DFT results

formula	symmetry	method	remark	result	measured
LaNpO2S	P3m1	DFT-r2SCAN	-	spontaneous magnetization 0.49 T	-
monoclinic HfSr2Cl8	C2/m, #12	DFT-HSE06	-	calculated Eg^dir 5.15 eV; calculated band gap in the presence of spin-orbit coupling 5.09 eV; calculated spin-orbit-corrected direct band-gap energy 5.12 eV	-
monoclinic Hg5TlBr11	C2/m, #12	r2SCAN+rVV10	-	centre of gravity of the occupied Br 4p states with respect to the top of the valence band -1.45 eV	-
triclinic C12H14O2S	P-1, #2	r2SCAN+rVV10	-	hydrostatic pressure coefficient of the energy gap -143 meV/GPa; calculated band gap volume deformation potential 1.83 eV; calculated direct band gap deformation potential ∂Eg,dir/∂ln V 1.53 eV; bulk modulus under hydrostatic loading 12.8 GPa	-
orthorhombic RuMn5	Cmmm, #65	DFT-r2SCAN	-	mean Bader atomic volume of manganese 13.1 Å^3; mean Bader atomic volume of ruthenium 19.5 Å^3	-
MnN	P-1	DFT-r2SCAN	-	B/G ratio 1.47; longitudinal sound velocity vL 6.25 km s⁻¹; shear sound velocity 3.74 km s⁻¹; vm 4.13 km s⁻¹; T_Debye 548 K; theoretical minimum κL 1.5 W m-1 K-1	-
cubic CoFeCrSi	F-43m, #216	DFT-r2SCAN	-	absorptive part of the interband relative permittivity at 0.5 eV 48; absorptive part of the interband relative permittivity at 0.75 eV 37; absorptive part of the interband relative permittivity at 1 eV 21; absorptive part of the interband relative permittivity at 1.25 eV 16; absorptive part of the interband relative permittivity at 1.5 eV 13; absorptive part of the interband relative permittivity at 2 eV 22	-
orthorhombic IrRhSr2N2	Pmmm, #47	DFT-r2SCAN	metallic, and in good metals electrons carry most of the heat	B/G ratio 2.10; longitudinal sound velocity vL 4.98 km s⁻¹; shear sound velocity 2.69 km s⁻¹; vm 3.00 km s⁻¹; T_Debye 338 K; theoretical minimum κL 0.82 W m-1 K-1	-
monoclinic Au2Ag3Pt2	C2/m, #12	DFT-r2SCAN	-	unscreened plasma frequency 5.37 eV; rms electron group velocity at EF 8.05 ×10⁵ m/s; ρ0λ product 14.6 ×10⁻¹⁶ Ω m²; minimum plasma energy ħω_p 4.95 eV; ħω_p (max) 6.11 eV; ρ0λ along the best axis 12.0 ×10⁻¹⁶ Ω m²	-
tetragonal AuCo2Nb2	P4/mbm, #127	DFT-r2SCAN	-	average net Bader charge per Nb atom 1.19 e; average net Bader charge per Co atom -0.72 e; average net Bader charge per Au atom -0.93 e	-
monoclinic Dy2PrK3O6	C2/m, #12	DFT-r2SCAN	4f levels left out	energy above the convex hull 9 meV atom⁻¹; crystal density 5.63 g/cm^3	-
hexagonal NiGdP	P63/mmc, #194	DFT-r2SCAN	-	unscreened plasma frequency 3.37 eV; rms electron group velocity at EF 4.56 ×10⁵ m/s; ρ0λ product 20.8 ×10⁻¹⁶ Ω m²; minimum plasma energy ħω_p 2.16 eV; ħω_p (max) 3.83 eV; ρ0λ along the best axis 16.8 ×10⁻¹⁶ Ω m²	-
Li2HgGeSe4	I-42m	r2SCAN+rVV10	-	me* 0.17 m_0	-
tetragonal V4SiSb2	I4/mcm, #140	DFT-r2SCAN	-	mean Bader atomic volume of vanadium 11.8 Å^3; mean Bader atomic volume of silicon 16.0 Å^3; mean Bader atomic volume of antimony 27.7 Å^3	-
rhombohedral Sn2AsP	R3m, #160	r2SCAN+rVV10	-	volume per atom 31.6 Å³ per atom	-
orthorhombic Rh6VMg5	Cmmm, #65	DFT-r2SCAN	-	reflectance at 450 nm 62 %; reflectance at 550 nm 61 %; reflectance at 633 nm 59 %; reflectance at 650 nm 59 %	-
triclinic KH3As4O12	P1, #1	DFT-HSE06	-	calculated Eg 5.17 eV	-
orthorhombic GaAu6Ba2Ge	Immm, #71	DFT-r2SCAN	-	shortest Au–Ga distance 2.52 Å; shortest Au–Ge distance 2.53 Å; shortest Ba–Au distance 3.52 Å	-
tetragonal RuMgSc2	P4/mmm, #123	DFT-r2SCAN	-	maximum ρλ over the transport axes 28.5 ×10⁻¹⁶ Ω m²	-
orthorhombic Zn4Au5	Immm, #71	DFT-r2SCAN	-	average net Bader charge per Au atom -0.45 e; average net Bader charge per Zn atom 0.57 e	-
monoclinic Al4Cu2Sc3	C2/m, #12	DFT-r2SCAN	-	partial DOS of Sc 3d states at EF per eV and Sc atom 1.13; partial DOS of Cu 3d states at EF per eV and Cu atom 0.16; partial DOS of Al 3p states at EF per eV and Al atom 0.32	-
orthorhombic Pd10YBa	Pmmm, #47	DFT-r2SCAN	-	small-sphere absorption in water over the 400–700 nm range 18 μm²/μm³; small-sphere absorption in water over the 700–1350 nm range 4.9 μm²/μm³	-
tetragonal In2Cs3Cl7	I4/mmm, #139	DFT-HSE06	-	calculated band gap in the presence of spin-orbit coupling 0.00 eV	-
orthorhombic ZrI2Cl	Amm2, #38	DFT-HSE06	-	calculated Eg^dir 0.89 eV; calculated band gap in the presence of spin-orbit coupling 0.74 eV; calculated spin-orbit-corrected direct band-gap energy 0.87 eV	-
monoclinic Eu4B4O11F2	C2/c, #15	DFT-r2SCAN	-	effective density of states at the valence band edge at 300 K 3.3e+20 cm⁻³; ΔE to next VB (same spin) 0.00 eV; energy offset to the valence-band maximum of the other spin channel 0.42 eV	-
BeSe	P42/mnm	DFT-HSE06	-	calculated Eg 3.73 eV	BeSe (F-43m): band gap = 4.2 eV
hexagonal Cu3Mn2Ge	P63/mmc, #194	DFT-r2SCAN	-	unscreened plasma frequency 3.09 eV; rms electron group velocity at EF 3.72 ×10⁵ m/s; ρ0λ product 20.9 ×10⁻¹⁶ Ω m²; minimum plasma energy ħω_p 2.99 eV; ħω_p (max) 3.28 eV; ρ0λ along the best axis 18.2 ×10⁻¹⁶ Ω m²	-
monoclinic GaZnSc4	P21/m, #11	DFT-r2SCAN	-	density of electronic states at εF 0.78 per eV per atom	-
orthorhombic Al4AuPtCa2	Amm2, #38	DFT-r2SCAN	-	density of electronic states at εF 0.38 per eV per atom	-
hexagonal MoWTe2Se2	P-6m2, #187	r2SCAN+rVV10	-	volume per atom 23.0 Å³ per atom	-
triclinic C20H12N2O4Pb	P-1, #2	r2SCAN+rVV10	-	N 2p orbital occupancy per atom 3.5; centre of gravity of the occupied N 2p states with respect to the top of the valence band -4.37 eV; H 1s orbital occupancy per atom 0.7; centre of gravity of the occupied H 1s states with respect to the top of the valence band -6.01 eV; Pb 6s orbital occupancy per atom 1.9; centre of gravity of the occupied Pb 6s states with respect to the top of the valence band -5.09 eV	-
monoclinic GaY4Se2S	P2/m, #10	DFT-r2SCAN	-	absorptive part of the interband relative permittivity at 3 eV 6.1; absorptive part of the interband relative permittivity at 5 eV 6.0	-